Calculations on Li2SiF6 (P312) with r2SCAN yield a ΔH_f of -3.36 eV per atom. Experimentally, Li2SiF6 (P321) has a formation enthalpy of -704.4 kcal/mol (298 K).

Calculations on Rb2NbBr6Cl (Fd-3m, No. 227) with r2SCAN yield a ΔH_f of -1.45 eV per atom.

With r2SCAN, we obtain for FeNi (R-3m, No. 166) a ΔH_f of 0.00 eV per atom.

Calculations on Ni9O10 (P-1, No. 2) with r2SCAN+U yield a ΔH_f of -1.12 eV per atom.

With HSEsol, we obtain for Rb2CuAuBr6 (P21/c, No. 14) a ΔH_f of -0.98 eV per atom.

With r2SCAN, we obtain for BaGe2S5 (Fd-3m, No. 227) a ΔH_f of -1.00 eV per atom.

With r2SCAN, we obtain for NbCrB4 (P6/mmm, No. 191) a ΔH_f of -0.57 eV per atom.

With HSE06, we obtain for CsRbV2H6 (P-6m2, No. 187) a ΔH_f of -0.46 eV per atom.

With r2SCAN, we obtain for ZrMn6Ga6 (Amm2, No. 38) a ΔH_f of -0.24 eV per atom.

With r2SCANh, we obtain for Hg4SiS6 (Cc) a ΔH_f of -0.39 eV per atom.

Calculations on Mn3WO6 (R3) with r2SCAN+U yield a ΔH_f of -2.13 eV per atom.

Calculations on B2 LiAg with r2SCAN yield a ΔH_f of -0.16 eV per atom.

Calculations on WICl2 (Amm2, No. 38) with HSE06+D3 yield a ΔH_f of -0.57 eV per atom.

Calculations on AgMn2FeSe4 (Pmn21, No. 31) with r2SCAN yield a ΔH_f of -0.63 eV per atom.

Calculations on RbAl2F7 (P4/mmm, No. 123) with r2SCAN yield a ΔH_f of -3.73 eV per atom.

With r2SCAN+rVV10, we obtain for Be2I3Cl (C2, No. 5) a ΔH_f of -0.88 eV per atom.

With r2SCAN+rVV10, we obtain for PbZrF6 (Pmma) a ΔH_f of -3.49 eV per atom.

Calculations on Tl2AgCuTe2 (P21/m, No. 11) with r2SCAN+rVV10 yield a ΔH_f of -0.20 eV per atom.

Calculations on scandium(III) telluride (Sc2Te3) (R-3m, No. 166) with r2SCAN+rVV10 yield a ΔH_f of -1.38 eV per atom.

Calculations on potassium silanide (KSiH3) (Pnma, No. 62) with r2SCAN+rVV10 yield a ΔH_f of -0.20 eV per atom.

With r2SCAN, we obtain for NaGaMo2O8 (P-3m1) a ΔH_f of -2.12 eV per atom.

Calculations on NaClF6 (C2/m) with PBE0 yield a ΔH_f of -1.00 eV per atom.

Calculations on NaBa2IO6 (Fm-3m) with PBE yield a ΔH_f of -1.78 eV per atom.

With r2SCAN, we obtain for C14 Nb2Co3Si a ΔH_f of -0.35 eV per atom.

With r2SCAN+rVV10, we obtain for RbCr2SbTe2 (P-6m2, No. 187) a ΔH_f of -0.56 eV per atom.

With r2SCAN+rVV10, we obtain for Gd5Cu10Ge3Si7 (I4mm, No. 107) a ΔH_f of -0.61 eV per atom.

Calculations on CsNbCl6 (R-3m) with r2SCAN yield a ΔH_f of -1.77 eV per atom.

With r2SCAN, we obtain for KBiP2O7 (P21/c, No. 14) a ΔH_f of -2.25 eV per atom.

With r2SCAN, we obtain for TmCd2 (P6/mmm, No. 191) a ΔH_f of -0.35 eV per atom.

Calculations on CrV3O8 (C2/m, No. 12) with r2SCAN+U yield a ΔH_f of -2.38 eV per atom.

Calculations on R-niobium(V) oxide with r2SCAN yield a ΔH_f of -2.88 eV per atom. When Nb2O5 (phase not stated) is measured, the formation enthalpy is -1940 kJ/mol, or -2.87 eV/atom (298 K).

With r2SCAN, we obtain for NiTi3N4 (P21/m, No. 11) a ΔH_f of -1.40 eV per atom.